Calculated properties

Crystal  System  Theory  Remark  Defect effective U parameter centered on charge state -2 [eV]
near-interface Ga vacancy, HfO₂ on (0001) GaN  3.5 Å into the GaN from interface 1 (Ga-face (0001) GaN against HfO₂), site bonded to 4 N  HISS  one site in one model; the same calculation in HSE06 missed its lab check  0.49